| crystal | space group | system | functional | D(E) averaged from about 0.4 eV below to about 0.4 eV above EF [states/eV per atom] |
|---|---|---|---|---|
| 1T-silicon ditelluride | - | - | rVV10 | 0.526 |
| Si4C3Sn | R3m, No. 160 | neutral Sn monovacancy, 32-atom supercell | GGA-PBEsol | 0.184 |